Simulation summary

| Crystal | Symmetry | System | Method | Remark | ΔE_f [eV per atom] | observed |
|---|---|---|---|---|---|---|
| wurtzite LiI | - | - | MACE-MPA-0+D3(BJ) (machine-learned potential) | - | -1.47 | LiI (cubic, Fm-3m): formation enthalpy = -271 kJ/mol, or -1.4 eV/atom |
| LaRu₃Si₂ | P6/mmm, #191 | - | WC | doubtful: it includes the strain energy of another functional's geometry | -0.62 | - |
| HfMoS₅ | Pmn2₁, #31 | - | r2SCAN | doubtful: it includes the strain energy of another functional's geometry | -0.74 | - |
| Nb₃Co₃SnGeSi₂ | Pm, #6 | - | r2SCAN | doubtful: it includes the strain energy of another functional's geometry | -0.22 | - |
| In₄NPSb₂ | R3m, #160 | - | r2SCAN | doubtful: it includes the strain energy of another functional's geometry | 0.02 | - |
| SnMoS₂Se₂ | P6̄m2, #187 | - | PET-OMat-S (machine-learned potential) | doubtful: it includes the strain energy of another functional's geometry | -0.32 | - |
| Mg₂MnNb₂O₈ | C2/c, #15 | - | PBE+U | - | -2.95 | - |
| orthorhombic GeSe | - | - | PET-OMat-S (machine-learned potential) | doubtful: it includes the strain energy of another functional's geometry | -0.22 | formation enthalpy = -0.261 eV/atom (298.15 K, fluorine combustion calorimetry) |
| NiHf₂ | Fm3̄m, #225 | - | vdW-DF-C09 | - | 0.02 | - |
| Al₂NP | R3m, #160 | - | r2SCAN+D3(BJ)-ATM | - | -0.81 | - |
| VReS2Te2 | P-6m2 | - | r2SCAN+D3(BJ) | - | -0.34 | - |
| ZrNiGe | Pnma, #62 | - | PBE | - | -0.79 | - |
| Ti₄Ir₅Ni | P4/mmm, #123 | - | LDA | doubtful: it includes the strain energy of another functional's geometry | -0.69 | - |
| ScTeCl | - | freestanding sheet | LDA | - | -1.36 | - |
| VReS2Se2 | P3m1 | - | PBEsol | doubtful: it includes the strain energy of another functional's geometry | -0.57 | - |
| NbMo | Cmmm | - | PET-OMat-S (machine-learned potential) | - | -0.06 | - |
| HfTi₂N₃ | I4/mmm, #139 | - | WC | doubtful: it includes the strain energy of another functional's geometry | -1.86 | - |
| orthorhombic CrVO₄ | Cmcm, #63 | - | PBE+U | - | -2.35 | - |
| SnC | Imm2, #44 | - | r2SCAN+rVV10 | doubtful: it includes the strain energy of another functional's geometry | 1.03 | - |
| SnMoSe₄ | P2/m, #10 | - | SevenNet-0 (machine-learned potential) | doubtful: it includes the strain energy of another functional's geometry | -0.43 | - |
| FeCo₂Ni | P4/mmm, #123 | - | PBEsol | - | -0.02 | - |
| BaPbHf₂O₆ | Amm2, #38 | - | PBE | doubtful | -2.90 | - |
| LaAlNb2O8 | C2 | - | MACE-MPA-0+D3(BJ) (machine-learned potential) | - | -2.97 | - |
| Ni₈CN | P4/mmm, #123 | FM ordering | PBE | - | 0.13 | - |
| AuBiTeSe | R3m | - | r2SCAN | doubtful: it includes the strain energy of another functional's geometry | -0.09 | - |
| InGa₃Al₂N₆ | Cm, #8 | - | revTPSS | doubtful: it includes the strain energy of another functional's geometry | -0.67 | - |
| Al₄Ga₄P₅As₃ | Cm, #8 | - | PET-OMat-S (machine-learned potential) | - | -0.47 | - |
| rock-salt TiN | Fm3̄m, #225 | - | PBEsol | - | -2.18 | formation enthalpy = -337.86 kJ/mol, or -1.7508 eV/atom (298 K) |
| Re₃NbS₅Se₃ | P3m1, #156 | - | r2SCAN+D3(BJ) | - | -0.52 | - |
| Pb₆S₃SeTe₂ | C2/m, #12 | - | rev-vdW-DF2 | - | -0.61 | - |
| VNiSi | F4̄3m, #216 | - | PBE | doubtful: it includes the strain energy of another functional's geometry | -0.28 | - |
| Sc₂GaN₃ | I4/mmm, #139 | - | AM05 | doubtful: it includes the strain energy of another functional's geometry | -1.49 | - |